Simulation summary

Formula, Functional, Remark, log10 of the high-pressure-limit unimolecular rate constant k∞ in s⁻¹ at 200 °C, log10 of the high-pressure-limit unimolecular rate constant k∞ in s⁻¹ at 300 °C, log10 of the high-pressure-limit unimolecular rate constant k∞ in s⁻¹ at 400 °C
gas-phase reaction ZnH(NEtMe) → Zn + HNEtMe, transition-state theory on ωB97M(2)//PBE0-D3(BJ), not checked against measurements, -15.4, -10.4, -6.8